First-principles data

Formula; System; Theory; Remark; Result
amorphous HfO2 with 6.7 OH per nm², carrying the product of Mo(cht)(CO)3 → Mo(cht)(CO)2* + CO; reaction Mo(cht)(CO)2* + H2 → MoH(CO)2(cht·H)*, 1.19 nm² cell, gas at 10 Pa; transition-state theory on r²SCAN+rVV10; "not checked against measurements; a barrierless path may exist; a lower path may exist; one patch of a glass that a learned potential made; the precursor's own reaction is doubtful; the product can fall back, so it assumes a further step that takes 1 s; the reference surface relaxed to a lower form; the saddle may be that of another motion; the surface rearranged as it relaxed"; "log10(net TOF / s⁻¹) at 150 °C, without competing reactions -15.5; log10(net TOF / s⁻¹) at 250 °C, without competing reactions -14.3; log10(net TOF / s⁻¹) at 350 °C, without competing reactions -13.7; log10(net TOF / s⁻¹) at 450 °C, without competing reactions -13.3"
bare Cu(111); "reaction Hf(MeCp)2Me2 → Hf(MeCp)2Me* + Me* (Hf(MeCp)2Me2 = dimethylbis(methylcyclopentadienyl)hafnium) at a full inhibitor layer of butanethiol (bound by BuSH → C4H9S* + ½ H2; 6.1 per nm²), 1.48 nm² cell, gas at 10 Pa"; transition-state theory on r²SCAN+rVV10; "not checked against measurements; a higher saddle may lie on the way; a product has no bond to the surface, and might desorb; a surface atom is drawn up, over an unknown barrier; from a constrained structure, not a true saddle; the top may be a constrained point on the way into the layer; with estimated vibrations"; log10 of the rate constant of the reverse reaction in s⁻¹ at 250 °C 0.3
clean TiN (100) facet; full inhibitor layer of benzaldehyde (bound by benzaldehyde → benzaldehyde*), 1.78 nm² cell, 2.2 molecules per nm²; r²SCAN+rVV10; "this method missed its lab check on layers' densities and losses; some of the full layer's molecules are radicals"; mean energy of reaction per molecule -2.14 eV
clean (110) surface of tungsten; "tetrakis(dimethylamido)hafnium adsorbed on a full inhibitor layer of FC6H4NH2 (bound by FC6H4NH2 → C6H5NF* + ½ H2; 2.7 per nm²), 1.48 nm² cell"; transition-state theory on optB88-vdW//r²SCAN+rVV10; "not checked against measurements; with estimated vibrations"; "Arrhenius Ea for molecular desorption at 250 °C 1.08 eV; common logarithm of k_des in s⁻¹ for the molecularly adsorbed species leaving intact at 150 °C 6.2; common logarithm of k_des in s⁻¹ for the molecularly adsorbed species leaving intact at 250 °C 8.7; common logarithm of k_des in s⁻¹ for the molecularly adsorbed species leaving intact at 350 °C 10.4"